Simulation summary

BaSrLaRuO₆ in #146 (-1.5% uniaxial strain along [11-20]) was studied in HSE06 (remark: not the ground state), where its net magnetization equals 0.30 μ_B/atom.
Within r²SCAN, Sc₄SbTe₄ in #12 (-1% uniaxial strain along [001]) is found to have a lowest zone-centre optic mode frequency (negative when imaginary) of 64.62 1/cm.
Ti₃W in #63 was studied in r²SCAN, where its electronic DOS in a window of about ±0.2 eV centered on the Fermi energy equals 1.408 states/eV per atom.
Within PBEsol, ordered PbSe₀.₈Te₀.₂ in #166 is found to have a bulk elastic modulus of 52 GPa.
Mg₃Sn₃Zn₂O₈ in #99 was studied in HSE06, where its enthalpy of formation equals -1.64 eV per atom.
HgZn₄STe₄ in #160 (+1% uniaxial strain along [1-100]) was studied in r²SCAN, where its calculated smallest direct gap equals 0.228 eV.
Nb₄Ni in #12 was studied in PBEsol, where its average volume per atom equals 16.1 A^3/atom.
Within HSE06+D3, ScClIBr in #5 is found to have an average volume per atom of 34.3 A^3/atom.
Within r²SCAN, ZnSnAsSb in R3m is found to have an enthalpy of formation of -0.15 eV per atom.
Ga₂AlAsBi₂ in #156 was studied in TM, where its average volume per atom equals 28.5 A^3/atom.
Within BLYP, LaPtIrGe₂ in #119 (remark: doubtful: it relaxed to a cell whose proportions differ from the given one's by over 8%) is found to have an average volume per atom of 21.0 A^3/atom.
Within LDA, manganese aluminum in #123 (remark: without LO-TO splitting) is found to have a highest optical phonon frequency at Γ of 357 1/cm.